Computed values

Crystal	Case	Method	Remark	Result
beta-gallium sesquioxide	Li_Ga–H_i pair, on Ga bonded to 4 O at 1.84 Å on average, magnetization 2 μB per cell at charge +1 and 1 μB per cell at charge 0	DD-r2SCAN	the host also self-traps holes; from an extrapolated curve; such barriers missed their lab check, and real ones can be far lower	ΔE_b for hole capture, q = 0 (classical, from potential energy curves along the configuration coordinate) 0.07 eV
tetragonal (P42/nmc) phase of Hf0.5Zr0.5O2 doped with Zn on 3.12% of cation sites, with 1.56% of the O sites vacant for charge compensation	coherent with the (111) plane of the polar phase at -2% biaxial strain, in its own most stable orientation, one SQS supercell (Zr16Hf15ZnO63)	HSE06 on r2SCAN+rVV10 geometries	the same calculation in r2SCAN+rVV10 missed its lab check; the tetragonal cell is distorted, and is tetragonal only on average	ΔE relative to the polar Pca2_1 film 4.5 meV per formula unit
Si-H scission by F⁻ (aq., SiH(SiH3)2-H cluster for Si)	no extra explicit waters, [etchant] = 1 mol/L, by an associative mechanism	r2SCAN-D4/SMD//B3LYP-D4	this method missed its lab check; no saddle was found, so a constrained structure stands in for it; in ωB97M-V/SMD it lies below a neighboring minimum, so is no barrier from that side; with so few waters the separated reactants lie too high, so the etchant seems too reactive	ΔG(isolated reactants → transition state 2) for cleavage of the Si–H bond at 25 °C 58.6 kJ mol⁻¹
reaction CH2NH* → CH2N* + H* on η2-CuAl(001)	-	non-spin-polarized r2SCAN+rVV10//rev-vdW-DF2 in VASP	the same calculation in rev-vdW-DF2 missed its lab check; these minima needn't be the lowest	forward activation energy from the local minimum immediately preceding the transition state 1.197 eV; activation energy for the back reaction from the local minimum just after the saddle point 0.687 eV